Simulation summary

Formula, Space group, System, Theory, Remark, Result
LuAgSn, P6_3mc, cell and coordinates from the r²SCAN meta-GGA, LAK + Boltzmann transport with a constant mean free path, the same calculation in r2SCAN missed its lab check; the mean Hall coefficient's sign depends on the scattering that is assumed; so anisotropic that a polycrystal's value can lie far from the mean, ordinary low-field Hall coefficient RH for B ∥ a at 295 K (negative for electrons) -18.4 ×10⁻¹⁰ m³/C; ordinary weak-field Hall coefficient at 295 K with the field along the c axis (negative for electron-like carriers) 0.323 ×10⁻¹⁰ m³/C; direction-averaged ordinary low-field Hall coefficient RH at 295 K (negative for electrons) -12.2 ×10⁻¹⁰ m³/C
Lu5Si3C, P63/mcm, r2SCAN structure, LAK + Boltzmann transport with a constant relaxation time, the same calculation in r2SCAN missed its lab check on Hall coefficients for a constant mean free path; a component's sign depends on the scattering that is assumed; so anisotropic that a polycrystal's value can lie far from the mean, ordinary low-field Hall coefficient RH for B ∥ a at 295 K (negative for electrons) 13.6 ×10⁻¹⁰ m³/C; ordinary weak-field Hall coefficient at 295 K with the field along the c axis (negative for electron-like carriers) 4.45 ×10⁻¹⁰ m³/C; direction-averaged ordinary low-field Hall coefficient RH at 295 K (negative for electrons) 10.6 ×10⁻¹⁰ m³/C
BaPdSi, P2_13, cell and coordinates from the r²SCAN meta-GGA, r²SCAN + Boltzmann transport with a constant relaxation time, this method missed its lab check on Hall coefficients for a constant mean free path, "295 K ordinary Hall coeff. (low field, − for electrons, + for holes) 12.8 ×10⁻¹⁰ m³/C"
ZrNbP, Pnma, "r2SCAN cell and atomic positions, with c > a > b", LAK + Boltzmann transport with a constant relaxation time, the same calculation in r2SCAN missed its lab check on Hall coefficients for a constant mean free path, ordinary low-field Hall coefficient RH for B ∥ a at 295 K (negative for electrons) -3.17 ×10⁻¹⁰ m³/C; ordinary Hall coefficient for B ∥ b and ωcτ ≪ 1 at 295 K (RH < 0 for electrons) -7.35 ×10⁻¹⁰ m³/C; ordinary weak-field Hall coefficient at 295 K with the field along the c axis (negative for electron-like carriers) -8.48 ×10⁻¹⁰ m³/C; direction-averaged ordinary low-field Hall coefficient RH at 295 K (negative for electrons) -6.33 ×10⁻¹⁰ m³/C
LaPtAl, Pnma, "r2SCAN cell and atomic positions, with c > a > b", PBEsol + Boltzmann transport with a constant mean free path, the same calculation in r2SCAN missed its lab check; the mean Hall coefficient's sign depends on the scattering that is assumed, ordinary low-field Hall coefficient RH for B ∥ a at 295 K (negative for electrons) -2.71 ×10⁻¹⁰ m³/C; ordinary Hall coefficient for B ∥ b and ωcτ ≪ 1 at 295 K (RH < 0 for electrons) -11.1 ×10⁻¹⁰ m³/C; ordinary weak-field Hall coefficient at 295 K with the field along the c axis (negative for electron-like carriers) -0.061 ×10⁻¹⁰ m³/C; direction-averaged ordinary low-field Hall coefficient RH at 295 K (negative for electrons) -4.64 ×10⁻¹⁰ m³/C
LaPtGa, Pnma, "r2SCAN cell and atomic positions, with c > a > b", r²SCAN + Boltzmann transport with a constant mean free path, "this method missed its lab check; the mean Hall coefficient's sign depends on the scattering that is assumed; the bands' parts of the mean Hall coefficient nearly cancel, so unequal scattering could change even its sign", ordinary low-field Hall coefficient RH for B ∥ a at 295 K (negative for electrons) -0.844 ×10⁻¹⁰ m³/C; ordinary Hall coefficient for B ∥ b and ωcτ ≪ 1 at 295 K (RH < 0 for electrons) -2.58 ×10⁻¹⁰ m³/C; ordinary weak-field Hall coefficient at 295 K with the field along the c axis (negative for electron-like carriers) -1.65 ×10⁻¹⁰ m³/C; direction-averaged ordinary low-field Hall coefficient RH at 295 K (negative for electrons) -1.69 ×10⁻¹⁰ m³/C
YCu2Ge2, I4/mmm, cell and coordinates from the r²SCAN meta-GGA, HSE06 + Boltzmann transport with a constant relaxation time, the same calculation in r2SCAN missed its lab check on Hall coefficients for a constant mean free path, ordinary low-field Hall coefficient RH for B ∥ a at 295 K (negative for electrons) 0.870 ×10⁻¹⁰ m³/C; ordinary weak-field Hall coefficient at 295 K with the field along the c axis (negative for electron-like carriers) -0.242 ×10⁻¹⁰ m³/C; direction-averaged ordinary low-field Hall coefficient RH at 295 K (negative for electrons) 0.499 ×10⁻¹⁰ m³/C
NaAuGe, Imm2, "relaxed using the r2SCAN functional, a the shortest axis and c the longest", LAK + Boltzmann transport with a constant relaxation time, the same calculation in r2SCAN missed its lab check on Hall coefficients for a constant mean free path; so anisotropic that a polycrystal's value can lie far from the mean, ordinary low-field Hall coefficient RH for B ∥ a at 295 K (negative for electrons) 3.78 ×10⁻¹⁰ m³/C; ordinary Hall coefficient for B ∥ b and ωcτ ≪ 1 at 295 K (RH < 0 for electrons) 2.27 ×10⁻¹⁰ m³/C; ordinary weak-field Hall coefficient at 295 K with the field along the c axis (negative for electron-like carriers) 3.74 ×10⁻¹⁰ m³/C; direction-averaged ordinary low-field Hall coefficient RH at 295 K (negative for electrons) 3.26 ×10⁻¹⁰ m³/C
SrIn, Fdd2, r2SCAN-optimized geometry with lattice parameters c < a < b, r²SCAN + Boltzmann transport with a constant mean free path, "this method missed its lab check; its Fermi surface is small, so slight doping could change this greatly; the bands' parts of the mean Hall coefficient nearly cancel, so unequal scattering could change even its sign; so anisotropic that a polycrystal's value can lie far from the mean", ordinary low-field Hall coefficient RH for B ∥ a at 295 K (negative for electrons) -29.4 ×10⁻¹⁰ m³/C; ordinary Hall coefficient for B ∥ b and ωcτ ≪ 1 at 295 K (RH < 0 for electrons) 76.2 ×10⁻¹⁰ m³/C; ordinary weak-field Hall coefficient at 295 K with the field along the c axis (negative for electron-like carriers) -97.2 ×10⁻¹⁰ m³/C; direction-averaged ordinary low-field Hall coefficient RH at 295 K (negative for electrons) -16.8 ×10⁻¹⁰ m³/C
SrPb, Cmcm, r2SCAN-optimized geometry with lattice parameters c < a < b, r²SCAN + Boltzmann transport with a constant relaxation time, this method missed its lab check on Hall coefficients for a constant mean free path; a component's sign depends on the scattering that is assumed; so anisotropic that a polycrystal's value can lie far from the mean, ordinary low-field Hall coefficient RH for B ∥ a at 295 K (negative for electrons) -18.1 ×10⁻¹⁰ m³/C; ordinary Hall coefficient for B ∥ b and ωcτ ≪ 1 at 295 K (RH < 0 for electrons) 9.93 ×10⁻¹⁰ m³/C; ordinary weak-field Hall coefficient at 295 K with the field along the c axis (negative for electron-like carriers) -3.49 ×10⁻¹⁰ m³/C; direction-averaged ordinary low-field Hall coefficient RH at 295 K (negative for electrons) -3.87 ×10⁻¹⁰ m³/C
Nb4N5, I4/m, cell and coordinates from the r²SCAN meta-GGA, r²SCAN + Boltzmann transport with a constant mean free path, this method missed its lab check; so anisotropic that a polycrystal's value can lie far from the mean, ordinary low-field Hall coefficient RH for B ∥ a at 295 K (negative for electrons) -2.41 ×10⁻¹⁰ m³/C; ordinary weak-field Hall coefficient at 295 K with the field along the c axis (negative for electron-like carriers) -11.5 ×10⁻¹⁰ m³/C; direction-averaged ordinary low-field Hall coefficient RH at 295 K (negative for electrons) -5.43 ×10⁻¹⁰ m³/C
Li2Si, R-3m, cell and coordinates from the r²SCAN meta-GGA, HSE06 + Boltzmann transport with a constant relaxation time, the same calculation in r2SCAN missed its lab check on Hall coefficients for a constant mean free path; so anisotropic that a polycrystal's value can lie far from the mean, ordinary low-field Hall coefficient RH for B ∥ a at 295 K (negative for electrons) -3.69 ×10⁻¹⁰ m³/C; ordinary weak-field Hall coefficient at 295 K with the field along the c axis (negative for electron-like carriers) -0.757 ×10⁻¹⁰ m³/C; direction-averaged ordinary low-field Hall coefficient RH at 295 K (negative for electrons) -2.71 ×10⁻¹⁰ m³/C
Ta2OsB2, P4/mnc, cell and coordinates from the r²SCAN meta-GGA, r²SCAN + Boltzmann transport with a constant relaxation time, this method missed its lab check on Hall coefficients for a constant mean free path; the mean Hall coefficient's sign depends on the scattering that is assumed, ordinary low-field Hall coefficient RH for B ∥ a at 295 K (negative for electrons) 2.67 ×10⁻¹⁰ m³/C; ordinary weak-field Hall coefficient at 295 K with the field along the c axis (negative for electron-like carriers) -7.72 ×10⁻¹⁰ m³/C; direction-averaged ordinary low-field Hall coefficient RH at 295 K (negative for electrons) -0.790 ×10⁻¹⁰ m³/C
CsK2, P6_3/mmc, cell and coordinates from the r²SCAN meta-GGA, PBEsol + Boltzmann transport with a constant relaxation time, the same calculation in r2SCAN missed its lab check on Hall coefficients for a constant mean free path, ordinary low-field Hall coefficient RH for B ∥ a at 295 K (negative for electrons) -10.6 ×10⁻¹⁰ m³/C; ordinary weak-field Hall coefficient at 295 K with the field along the c axis (negative for electron-like carriers) -4.51 ×10⁻¹⁰ m³/C; direction-averaged ordinary low-field Hall coefficient RH at 295 K (negative for electrons) -8.59 ×10⁻¹⁰ m³/C
Li3Al2, R-3m, r2SCAN structure, LAK + Boltzmann transport with a constant mean free path, the same calculation in r2SCAN missed its lab check, ordinary low-field Hall coefficient RH for B ∥ a at 295 K (negative for electrons) 2.44 ×10⁻¹⁰ m³/C; ordinary weak-field Hall coefficient at 295 K with the field along the c axis (negative for electron-like carriers) 6.89 ×10⁻¹⁰ m³/C; direction-averaged ordinary low-field Hall coefficient RH at 295 K (negative for electrons) 3.92 ×10⁻¹⁰ m³/C
Sr3Au2, R-3, cell and coordinates from the r²SCAN meta-GGA, r²SCAN + Boltzmann transport with a constant mean free path, "this method missed its lab check; the mean Hall coefficient's sign depends on the scattering that is assumed; the bands' parts of the mean Hall coefficient nearly cancel, so unequal scattering could change even its sign", ordinary low-field Hall coefficient RH for B ∥ a at 295 K (negative for electrons) 3.04 ×10⁻¹⁰ m³/C; ordinary weak-field Hall coefficient at 295 K with the field along the c axis (negative for electron-like carriers) 4.05 ×10⁻¹⁰ m³/C; direction-averaged ordinary low-field Hall coefficient RH at 295 K (negative for electrons) 3.38 ×10⁻¹⁰ m³/C
B2 YMg, Pm-3m, r2SCAN structure, PBEsol + Boltzmann transport with a constant relaxation time, the same calculation in r2SCAN missed its lab check on Hall coefficients for a constant mean free path; the mean Hall coefficient's sign depends on the scattering that is assumed, "295 K ordinary Hall coeff. (low field, − for electrons, + for holes) 0.205 ×10⁻¹⁰ m³/C"
ScCu4Sn, F-43m, cell and coordinates from the r²SCAN meta-GGA, r²SCAN + SOC + Boltzmann transport with a constant mean free path, the same calculation in r2SCAN missed its lab check; the lattice has imaginary phonons at 295 K in one or more functionals, "295 K ordinary Hall coeff. (low field, − for electrons, + for holes) -2.30 ×10⁻¹⁰ m³/C"
half-Heusler ZrNiBi, -, cell and coordinates from the r²SCAN meta-GGA, PBEsol + Boltzmann transport with a constant relaxation time, the same calculation in r2SCAN missed its lab check on Hall coefficients for a constant mean free path, "295 K ordinary Hall coeff. (low field, − for electrons, + for holes) -2.30 ×10⁻¹⁰ m³/C"
cuprostibite (Cu2Sb), -, cell and coordinates from the r²SCAN meta-GGA, LAK + Boltzmann transport with a constant relaxation time, the same calculation in r2SCAN missed its lab check on Hall coefficients for a constant mean free path, ordinary low-field Hall coefficient RH for B ∥ a at 295 K (negative for electrons) 1.03 ×10⁻¹⁰ m³/C; ordinary weak-field Hall coefficient at 295 K with the field along the c axis (negative for electron-like carriers) 1.39 ×10⁻¹⁰ m³/C; direction-averaged ordinary low-field Hall coefficient RH at 295 K (negative for electrons) 1.15 ×10⁻¹⁰ m³/C
Ni3Sn4, C2/m, "relaxed using the r2SCAN functional, b the shortest axis and a the longest", r²SCAN + Boltzmann transport with a constant relaxation time, this method missed its lab check on Hall coefficients for a constant mean free path; so anisotropic that a polycrystal's value can lie far from the mean, direction-averaged ordinary low-field Hall coefficient RH at 295 K (negative for electrons) 3.04 ×10⁻¹⁰ m³/C
WAlB MAB phase, -, r2SCAN-optimized geometry with lattice parameters c < a < b, r²SCAN + SOC + Boltzmann transport with a constant mean free path, the same calculation in r2SCAN missed its lab check; a component's sign depends on the scattering that is assumed; so anisotropic that a polycrystal's value can lie far from the mean, ordinary low-field Hall coefficient RH for B ∥ a at 295 K (negative for electrons) -16.0 ×10⁻¹⁰ m³/C; ordinary Hall coefficient for B ∥ b and ωcτ ≪ 1 at 295 K (RH < 0 for electrons) -6.86 ×10⁻¹⁰ m³/C; ordinary weak-field Hall coefficient at 295 K with the field along the c axis (negative for electron-like carriers) -12.3 ×10⁻¹⁰ m³/C; direction-averaged ordinary low-field Hall coefficient RH at 295 K (negative for electrons) -11.7 ×10⁻¹⁰ m³/C
B2 IrAl, Pm-3m, r2SCAN structure, HSE06 + Boltzmann transport with a constant mean free path, the same calculation in r2SCAN missed its lab check; the mean Hall coefficient's sign depends on the scattering that is assumed, "295 K ordinary Hall coeff. (low field, − for electrons, + for holes) -4.96 ×10⁻¹⁰ m³/C"
LaCu2Ge2, I4/mmm, r2SCAN structure, LAK + Boltzmann transport with a constant mean free path, the same calculation in r2SCAN missed its lab check, ordinary low-field Hall coefficient RH for B ∥ a at 295 K (negative for electrons) 4.70 ×10⁻¹⁰ m³/C; ordinary weak-field Hall coefficient at 295 K with the field along the c axis (negative for electron-like carriers) 1.43 ×10⁻¹⁰ m³/C; direction-averaged ordinary low-field Hall coefficient RH at 295 K (negative for electrons) 3.61 ×10⁻¹⁰ m³/C